First-principles data

Q: What does harmonic transition-state theory on r²SCAN+rVV10//rev-vdW-DF2 give for the reaction Al(CH3)3F* → Al(CH3)2F* + CH3* on Mo(321) (remark: the same calculation in rev-vdW-DF2 missed its lab check on barriers; the barrier may be far too high, as the path may not begin at the reactant's lowest pose; the path may not begin at the reactant's pose)?
A: The common logarithm of the rate constant of the back reaction in s⁻¹ per site, at 300 °C and unit coverages is -2.5.